Simulation summary

r²SCAN ΔSCF on r²SCAN+rVV10 geometries gives a Si atom (bonded to 3 O and C) of intact adsorbed (3-aminopropyl)triethoxysilane on hydroxylated monoclinic ZrO2(-111) surface (4.5 bridging OH/nm²) (adsorbate coverage of 0.75 per nm²) (remark: not checked against measurements; a bond of the surface opens) a core-level Si 2p3/2 binding-energy shift (relative to Si bonded to 3 O and C in gaseous APTES) of 0.25 eV, an initial-state part of the Si 2p3/2 shift (relative to Si bonded to 3 O and C in gaseous APTES) of 1.06 eV and a final-state (screening) part of the Si 2p3/2 shift (relative to Si bonded to 3 O and C in gaseous APTES) of -0.81 eV.

RPBE ΔSCF on r²SCAN+rVV10 geometries gives a Si atom (bonded to 3 H, and to 3 Mo of the surface) of intact adsorbed SiH3 on bare Mo(110) (coverage 0.89 per nm²) (remark: not checked against measurements; at best metastable, as a reacted form is lower) a Si 2p3/2 BE shift from Si with 4 bonded H neighbors in SiH4 vapor (WF of the adsorbate-free surface added) of -2.92 eV.

HSE06 ΔSCF on r²SCAN+rVV10 geometries predicts that a Si atom (in Cl4H3N2Si2; bonded to 3 Cl and Si) of the adsorbed product of the step N-Si(SiCl3)Cl2* + N2H4 → N-Si(SiCl3)Cl(NHNH2)* + HCl (earlier: Si2Cl6 binds at N-H and loses Cl as HCl; SiCl3 = trichlorosilyl) on (0001) face of beta-Si3N4 bearing 6.0 NH2 and 6.0 NH species per square nanometre (adsorbate coverage of 0.67 per nm²) (remark: not checked against measurements; the product may have lower forms) has a Si 2p3/2 BE shift (reference: Si attached to Si and 3 Cl in Si2Cl6 vapor) of -1.91 eV.